Computed values

compound & system & theory & remark & result \\
\hline
supported 2-atom Ta cluster on hydroxylated m-HfO$_{2}$($\bar{1}$11) bearing 2.3 terminal and 2.3 bridging OH groups per square nanometre & lowest form found, including any reaction with the surface & rev-vdW-DF2 & the same calculation in r2SCAN+rVV10 missed its lab check; it reacts with the surface, and a lower structure may well be missing & formation energy per metal atom (reference: bulk metal) 2.73 eV; energy released per atom on forming the adsorbed cluster from free gas-phase atoms (positive if exothermic) 5.53 eV \\
Pd_5 on β-Si$_{3}$N$_{4}$(10$\bar{1}$0) (4.5 NH$_{2}$ nm⁻² and 4.5 NH nm⁻²) & lowest form found, unreacted with the surface & r2SCAN+rVV10 & this method missed its lab check; this method wrongly makes the bulk metal magnetic & formation energy per metal atom (reference: bulk metal) 1.64 eV \\